Relaxed structures from a DFT study of gaseous P(SiMe3)Cl2; name: dichloro(trimethylsilyl)phosphine

They can include metastable forms and fragments. An ion may have rearranged or come apart. Learned potentials proposed many of the starting structures.

The neutral form of P(SiMe3)Cl2 (3 C, 2 Cl, 9 H, 1 P and 1 Si atoms, singlet), relaxed in ωB97X-D3(BJ):
16
pbc="F F F"
P 1.674 0.537 1.481
C -1.546 0.828 0.805
Si -0.047 -0.045 0.114
C -0.198 -1.901 0.272
C 0.315 0.475 -1.637
H -1.417 1.921 0.767
H -1.733 0.539 1.851
H -2.442 0.571 0.217
H 0.719 -2.401 -0.077
H -0.379 -2.202 1.315
H -1.04 -2.268 -0.338
H -0.525 0.189 -2.291
H 0.45 1.565 -1.704
H 1.227 -0.01 -2.012
Cl 1.771 2.515 0.897
Cl 3.171 -0.315 0.34

The cation of P(SiMe3)Cl2 (3 C, 2 Cl, 9 H, 1 P and 1 Si atoms, charge +1, doublet), relaxed in ωB97X-D3(BJ):
16
pbc="F F F"
P 1.677 0.582 1.257
C -1.569 0.845 0.817
Si -0.225 -0.109 -0.01
C -0.196 -1.932 0.27
C 0.275 0.469 -1.693
H -1.4 1.931 0.765
H -1.704 0.548 1.868
H -2.514 0.633 0.287
H 0.738 -2.392 -0.086
H -0.349 -2.192 1.329
H -1.025 -2.379 -0.306
H -0.54 0.203 -2.39
H 0.407 1.56 -1.737
H 1.191 -0.025 -2.049
Cl 1.924 2.531 1.116
Cl 3.311 -0.272 0.561

The anion of P(SiMe3)Cl2 (3 C, 2 Cl, 9 H, 1 P and 1 Si atoms, charge -1, doublet), relaxed in ωB97X-D3(BJ):
16
pbc="F F F"
P 0.027 0.846 2.279
C -1.221 1.05 -0.917
Si -0.049 0.056 0.175
C -0.703 -1.71 0.099
C 1.671 0.099 -0.58
H -0.856 2.075 -1.07
H -2.219 1.115 -0.453
H -1.328 0.55 -1.895
H -0.011 -2.416 0.578
H -1.673 -1.786 0.618
H -0.853 -2.004 -0.955
H 1.665 -0.284 -1.616
H 2.048 1.134 -0.586
H 2.357 -0.518 0.022
Cl 0.191 3.013 1.366
Cl 0.952 -1.218 2.936
